Calculated properties

[r²SCAN] CoNb4S8 (P63/mmc): net spin moment = 0.00 μ_B/atom
[r²SCAN] SrRh2Cu3 (Cmcm): net spin moment = 0.00 μ_B/atom
[r²SCAN] La3 Mg2 Zn1 (P4/mmm): net spin moment = 0.00 μ_B/atom
[r²SCAN] Fe4 La1 Si4 (I4/m): net spin moment = 0.00 μ_B/atom
[r²SCAN] CaLa5Zn6 (Cmmm): net spin moment = 0.08 μ_B/atom
[r²SCAN] Eu1 Fr1 O2 (P6_3/mmc): net spin moment = 1.50 μ_B/atom
[r²SCAN] Cr1 N3 Th2 (Immm): net spin moment = 0.00 μ_B/atom
[r2SCAN+rVV10] C14H12CoN2O10 (P-1): net spin moment = 0.08 μ_B/atom